crystal & symmetry & system & method & remark & result \\
\hline
HfWO4 & I41md, No. 109 & - & MACE-MPA-0 (machine-learned potential) & without LO-TO splitting & maximum zone-center phonon frequency (no LO-TO splitting) 674 cm-1 \\
Hf3ZrTi2Au3Cu3 & Cmm2 & - & DFT-r2SCAN & - & average distance from Zr to its 14 nearest neighbors 3.065 Å \\
In6NP4As & R3, No. 146 & - & GFN1-xTB (tight binding) & - & polycrystalline shear modulus in the Voigt-Reuss-Hill approximation 22.81 GPa; Hill Young's modulus EH 60.74 GPa; elastic stiffness constant C11 92.84 GPa; elastic stiffness constant C12 47.10 GPa; elastic stiffness constant C13 37.48 GPa; elastic stiffness constant C33 110.7 GPa \\
GaBNSb & P3m1, No. 156 & - & PET-OMat-S (machine-learned potential) & without LO-TO splitting & maximum zone-center phonon frequency (no LO-TO splitting) 770 cm-1 \\
LuF3 & Pm-3m & started as R-3c & DFT-PBEsol & - & total energy with respect to the Pm-3m structure 0.00 meV atom⁻¹ \\
TaWPd6 & Cmmm & - & DFT-HSE06 & - & E_form -0.35 eV per atom \\
MoVS3Se & P3m1, No. 156 & - & rVV10 & - & magnetic moment per atom 0.14 μ_B/atom \\
Zr2TaVN4 & P3m1 & - & DFT (LDA) & - & E_form -1.71 eV per atom \\